Simulation summary

At the r2SCAN+rVV10 level, charge-compensated Mg-doped tetragonal HfO2 (P42/nmc) with Mg on 6.25% of cation sites and vacancies on 3.12% of O sites (in-plane lattice fixed to the polar phase's (111) plane at 0% biaxial strain, most stable orientation of this phase, one Hf30Mg2O62 special quasirandom structure) (remark: the tetragonal cell is distorted, and is tetragonal only on average) shows an effective coordination number of Mg of 5.1, a mean bond length of Mg of 2.048 Å, an effective coordination number of Hf of 6.7, a mean bond length of Hf of 2.135 Å, an effective coordination number of O of 3.4 and a mean bond length of O of 2.133 Å. According to DFT (r2SCAN), an O atom (bonded to 1 In, 1 Ga and 1 Zn; to 2 In, 1 Ga and 1 Zn without the defect; 2.85 Å from the defect) at an O vacancy (charge +2; the missing O was bonded to 1 In, 1 Ga and 2 Zn; nearest metals Zn at 2.0 Å, Ga at 2.1 Å, Zn at 2.1 Å, In at 2.9 Å and Zn at 3.1 Å) in amorphous InGaZnO4 of low density (4.75 g/cm³) (remark: not checked against measurements; a learned potential made the glass; without the cell's charged background, about 0.2 eV higher per unit of positive charge; with the core hole its sign may differ) has an initial-state O 1s binding-energy shift (relative to its element's mean in the defect-free film) of -0.29 eV and an initial-state O 1s binding-energy shift (relative to the same atom without the defect) of -0.19 eV. At the r2SCAN+rVV10 level, the reaction MgBr* + F* + SiBr4(g) → MgBr2* + SiFBr3(g) at a top Mg atom (originally bonded to 5 F) on MgF2(110) (1.58 nm² cell) (remark: not checked against measurements; a state may be metastable) shows a reaction energy of the ligand's uptake of -0.23 eV. According to r2SCAN on r2SCAN+rVV10 geometries, a surface Zn atom (bonded to 3 O, and to O of the adsorbate; 1.2 Å below the adsorbate-free surface's top heavy atom) beside the adsorbed product of the step O-ZnEt* + H2O → O-Zn(OH)* + C2H6 (earlier: ZnEt2 binds at O-H and loses Et as C2H6) on hydroxylated wurtzite ZnO(0001) surface with 5.6 OH per nm² in bridge sites (adsorbed at an areal density of 0.92/nm²) (remark: the slab has an unscreened polarization field; the product may have lower forms) has a Bader charge of Zn (ground state) of 1.32 e and a Bader charge of Zn (with the core hole, counting its charge) of 1.90 e. According to RPBE, a La_i center in cubic Al-La compound Al2La (Fd-3m, no. 227) (remark: the same calculation in r2SCAN missed its lab check on diffusion in compounds; its lowest form is La on Al's site plus Al interstitial; a lower path may exist) has a migration barrier of 1.80 eV, an activation energy of diffusion, formation plus migration (stoichiometric crystal at 300 °C) of 5.59 eV and a migration barrier counted from the lowest metastable state on its path of 0.17 eV. At the ωB97X-D3(BJ) level, gaseous NO2⁺ (singlet, cation of: nitrogen dioxide) shows a N-O distance (center to ligand) of 1.112 Å and a O-N-O angle of 180 degrees. According to DFT (r2SCAN), a (110) slab of cubic hafnium mononitride (HfN) (Fm-3m, no. 225) (slab thickness 16.0 Å, stepped cleavage surface, lateral cell dimensions 4.52 × 6.40 Å, Hf at depth 0.15 Å from the uppermost atom) (remark: r2SCAN probably overstates the clean faces' magnetism) has a Bader charge of 1.98 e, a shortest Hf-N distance of 2.057 Å and an atomic magnetic moment of 0.02 μB. According to r2SCAN-D4/SMD//B3LYP-D4, the aqueous cleavage of the Ge-O bond of Ge(OH)3-OSi(OH)3 (a cluster model of SiGe's oxide) by water (3 further explicit waters, in pure water, an alternative to the lowest path found, associative path) (remark: this method missed its lab check) has a Gibbs energy barrier at 25 °C (largest rise from the reactants or any minimum reached first) of 35.6 kJ/mol. According to ωB97M-V//r2SCAN+rVV10, PH2(tBu) adsorbed on hydroxylated α-Al2O3(0001), with 15.3 bridging OH per nm² (molecular adsorption, coverage 0.73 nm⁻²) (remark: not checked against measurements) has an adsorption energy (negative if bound) of -0.56 eV. According to ωB97M-V/SMD//B3LYP-D4, the intermediate in the aqueous cleavage of the Si-Si bond of Si(OH)3-SiH3 (a cluster model of silicon) by F⁻ (1 further explicit water, etchant at 1 mol/L, associative path; at this point: adduct) has a Si-Si Wiberg bond order (bond to the leaving group) of 0.85, an intrinsic atomic orbital charge on the central Si of 1.57 e, an intrinsic atomic orbital charge on the leaving Si of 0.24 e and a Si-F Wiberg bond order (new bond) of 0.42. At the B3LYP-D4/C-PCM level, the aqueous cleavage of the Hf-O bond of Hf(OH)3-OY(OH)2(H2O) (a cluster model of doped or mixed HfO2) by OH⁻ (hydrolysis in 1 M etchant with 3 extra explicit solvent waters) (remark: this method missed its lab check; the metal has fewer neighbors than in many solids, so may react far more easily than its film; the metal may hold too few waters; ωB97M-V's barriers on metals are below measured ones; forms with a further bridge, which can be much lower, were left out) shows a Gibbs energy rise at 25 °C (between the two points that set ωB97M-V's barrier) of 52.1 kJ/mol. According to DFT (r2SCAN), the polar Pca2₁ phase of HfO2 with 6.25 cat.% Gd and compensating vacancies on 1.56% of O sites (one Hf30Gd2O63 quasi-random supercell as a single-domain (111) film, equibiaxial strain of +3%, Voigt axes set with 1 on the long axis and 3 on the polarization vector counted from the fluorite structure) (remark: not checked against measurements; functionals disagree widely) has a piezoelectric constant e33 of -3.13 C/m². According to binary-encounter-Bethe (BEB) theory on Hartree-Fock orbitals with an ωB97M-V threshold, gaseous Fe(CO)2(NO)2 (name: dicarbonyldinitrosyliron) (remark: not checked against measurements; its ionization threshold is unsure; Hartree-Fock's electronic state may differ from DFT's; spin-contaminated) has a total electron-impact ionization cross section at 10 eV of 0.0750 Å², a total electron-impact ionization cross section at 12 eV of 0.380 Å², a total electron-impact ionization cross section at 15 eV of 1.00 Å², a total electron-impact ionization cross section at 20 eV of 2.39 Å², a total electron-impact ionization cross section at 30 eV of 6.07 Å² and a total electron-impact ionization cross section at 50 eV of 10.2 Å². According to DFT (r2SCAN), chlorine substituting for oxygen in amorphous indium gallium zinc oxide (In:Ga:Zn = 2:3:1) (mean over sites, Fermi level at the conduction band minimum, against ½Cl2 and ½O2) (remark: a learned potential made the glass; not checked against measurements; some of its traps are shallow in r2SCAN, and may ionise in a larger cell) has a formation energy (charge -1) of 3.26 eV. At the DFT (r2SCAN) level, GaN in the flat-layer P6_3/mmc-type hexagonal structure (planarity imposed), with Ca on 33.3% and Ta on 16.7% of cation sites (stress-free, Ga24Ca16Ta8N48 SQS supercell, one configuration) (remark: not checked against measurements) shows an energy relative to the wurtzite phase of 125.0 meV per formula unit. At the scalar-relativistic MP2 level, the Mo–Pd pair (neutral atoms, isolated) (classical trajectories on the repulsive branch of the lowest potential curve found, at the stated c.m. energy) (remark: not checked against measurements; less sure, as one determinant describes the pair poorly) shows a momentum-transfer cross section (at 100 eV) of 4.58 Å², a momentum-transfer cross section (at 300 eV) of 3.05 Å², a momentum-transfer cross section (at 1000 eV) of 1.79 Å² and a momentum-transfer cross section (at 3000 eV) of 0.970 Å². According to r2SCAN+rVV10//rev-vdW-DF2, the reaction H2* → 2 H* on Si-terminated CoSi2(111) precovered with 8.1 Cl per nm² (in-plane cell area 1.12 nm²) (remark: not checked against measurements; the surface itself rearranges) has a reaction energy (each species adsorbed separately) of -0.65 eV. According to rev-vdW-DF2//r2SCAN+rVV10, the reaction Mg(Me2amd)* + H(Me2amd)(g) → Mg(Me2amd)2* + H* (on O) (Me2amd = N,N'-dimethylacetamidinate) at a top Mg atom (originally bonded to 5 O) on bare MgO(100) surface (surface area of 1.41 nm² per cell) (remark: not checked against measurements; a state may be metastable) has a reaction energy of the ligand's uptake of -0.12 eV. According to PW6B95-D3(BJ)//ωB97X-D3(BJ), an intermediate of the gas-phase protolysis TaBr5 + N2H4 → Ta(NH2NH)Br4 + HBr (singlet, whose only reacting bonds are the old H-N and the new Ta-N) (remark: not checked against measurements) has an enthalpy at 298 K relative to the separated reactants of -43.4 kJ/mol. According to hybrid DFT (HSE06), a Cd_Ge center in zinc-blende GeSi (F-43m, no. 216) (using elemental reference phases for the atomic chemical potentials) (remark: not checked against measurements) has a formation energy with Fermi level in mid gap of 2.47 eV, a most stable charge with Fermi level in mid gap of -1 e, a formation energy with Fermi level at valence band top (charge 0) of 2.48 eV, a formation energy with Fermi level at valence band top (charge -1) of 3.02 eV and a formation energy with Fermi level at valence band top (charge -2) of 3.73 eV. According to r2SCAN+rVV10, (1,3-cyclohexadiene)(p-cymene)ruthenium adsorbed on a full inhibitor layer of bis(dimethylamino)dimethylsilane (bound by SiMe2(NMe2)2 + H* → SiC4H12N* + C2H7N; 2.1 per nm²), less one molecule per cell, on amorphous SiO2 with 4.1 OH/nm² (A = 1.45 nm² per cell) (remark: not checked against measurements; one patch of a glass that a learned potential made; the reference layer relaxed to a lower form; the slab has a lower form) has a molecular adsorption energy (negative if bound) of -0.95 eV. At the optB88-vdW//r2SCAN+rVV10 level, the reaction [C6H6N]* + MoCl5 → Cl* + [C6H6N]MoCl4 at a full inhibitor layer of aniline (bound by aniline + OH* → C6H6N* + H2O; 3.9 per nm²), less one molecule per cell, on amorphous Ta2O5 with 4.7 OH/nm² (A = 1.27 nm² per cell) (remark: not checked against measurements; an unconfirmed saddle; one patch of a glass that a learned potential made; the slab has a lower form) shows a transition-state energy (relative to the separated reactants) of -0.47 eV. According to HISS, Sn on Ga's site with added H near the interface of amorphous SiO2 on amorphous InGaZnO4 (6.3 Å into the amorphous InGaZnO4 from interface 1) (remark: one site in one model; an unsure charge correction; not checked against measurements) has a passivation reaction energy (negative if exothermic) exchanging atoms with H2 molecules (Fermi level at mid-gap of amorphous InGaZnO4) of -1.87 eV. According to rev-vdW-DF2//r2SCAN+rVV10, the reaction Ru(EtCp)* + H2 → RuH* + EtCpH on amorphous WO3 with 4.1 OH per nm² (a model of tungsten's native oxide), carrying the product of O-H* + Ru(EtCp)2 → O-Ru(EtCp)* + EtCpH (A = 1.46 nm² per cell) (remark: not checked against measurements; one patch of a glass that a learned potential made; the reference surface relaxed to a lower form) has a reaction energy (from the separated reactants to the separated products) of 2.65 eV.